Simulation summary

- Ir(111) (clean surface), C atom (bonded to H and 2 C, and to 2 Ir of the surface; C-C 1.45 to 1.48 Å, C-surface Ir 2.14 to 2.34 Å) of intact adsorbed CoCp2, coverage 0.98 × 10¹⁴ cm⁻²: RPBE ΔSCF on r2SCAN+rVV10 geometries (remark: its lab check passed, but had no case like this; partly dissociated, with a bond stretched by over 18%) C 1s core-level binding energy (CLBE, Fermi-level reference, aligned to one measured peak) 284.77 eV
- NH2/NH-terminated β-Si3N4(0001) with 6.0 NH2 nm⁻² and 6.0 NH nm⁻², C atom (bonded to 3 H and N; one of 6 alike) of intact adsorbed Al(NMe2)3, coverage 0.67 × 10¹⁴ cm⁻²: HSE06 ΔSCF on r2SCAN+rVV10 geometries (remark: its lab check passed, but had no case like this) C 1s core ionization energy (relative to the vacuum level of the surface with no adsorbate, calibrated using one experimental peak) 288.98 eV
- α-cristobalite SiO2(101) surface with 4.9 single silanol groups per nm², C atom (in C6H14O3V; bonded to H, O and 2 C; one of 2 alike) of the adsorbed product of the step O-H* + VO(OiPr)3 → O-VO(OiPr)2* + iPrOH, coverage 0.61 × 10¹⁴ cm⁻²: PBEsol ΔSCF on r2SCAN+rVV10 geometries (remark: its lab check passed, but had no case like this; the product may have lower forms) C 1s core ionization energy (relative to the vacuum level of the surface with no adsorbate, calibrated using one experimental peak) 292.17 eV
- O-precovered Ru(0001) (0.25 ML, hcp sites, 2×2), C atom (bonded to 3 H and N; C-N 1.42 Å; one of 2 alike) of intact adsorbed HfCp(NMe2)3, coverage 0.99 × 10¹⁴ cm⁻²: PBEsol ΔSCF on r2SCAN+rVV10 geometries (remark: its lab check passed, but had no case like this) C 1s core-level binding energy (CLBE, Fermi-level reference, aligned to one measured peak) 284.97 eV
- clean CoSi2(111) surface with Si–Co–Si trilayer termination, C atom (in C6H16NSi; bonded to 3 H and C; one of 4 alike) of reacted SiH3(NiPr2) (split into C6H16NSi (on Co and Si) and H (on Co and Si)), coverage 0.91 × 10¹⁴ cm⁻²: r2SCAN ΔSCF on r2SCAN+rVV10 geometries (remark: its lab check passed, but had no case like this; other products may be lower) C 1s core-level binding energy (CLBE, Fermi-level reference, aligned to one measured peak) 284.32 eV
- non-crystalline HfO2 carrying 6.7 OH per nm² of surface, C atom (bonded to 3 H and C) of intact adsorbed BuNH2, coverage 0.84 × 10¹⁴ cm⁻²: r2SCAN ΔSCF on r2SCAN+rVV10 geometries (remark: its lab check passed, but had no case like this; one small patch, and a learned potential made the glass) C 1s core ionization energy (relative to the vacuum level of the surface with no adsorbate, calibrated using one experimental peak) 289.84 eV
- Si(100)(2×1) with 0.5 ML OH and 0.5 ML H paired on each dimer, with OH confined to one side of the row, C atom (in C5H9N2, which has no bond to the surface; bonded to 3 H and N; C-N 1.46 Å) of reacted 1,3-dimethylimidazol-2-ylidene (turned into C5H9N2 (with H from the slab, with no bond to the surface)), coverage 0.85 × 10¹⁴ cm⁻²: HSE06 ΔSCF on r2SCAN+rVV10 geometries (remark: other products may be lower) C 1s core ionization energy (relative to the vacuum level of the surface with no adsorbate, calibrated using one experimental peak) 291.48 eV
- half-monolayer (2×1) phase of O in triply coordinated sites on Mo(110), C atom (bonded to 2 H, C and Al, and to Mo of the surface) of intact adsorbed AlEt3, coverage 0.89 × 10¹⁴ cm⁻²: PBEsol ΔSCF on r2SCAN+rVV10 geometries (remark: its lab check passed, but had no case like this; at best metastable, as a reacted form is lower) C 1s core-level binding energy (CLBE, Fermi-level reference, aligned to one measured peak) 283.36 eV
- amorphous Al2O3 with 7.2 OH per nm², C atom (bonded to 3 H and C) of intact adsorbed EtOH, coverage 0.90 per nm²: HSE06 ΔSCF on r2SCAN+rVV10 geometries (remark: one small patch, and a learned potential made the glass; the surface is metastable, as it has a lower form) C 1s core ionization energy (relative to the vacuum level of the surface with no adsorbate, calibrated using one experimental peak) 290.71 eV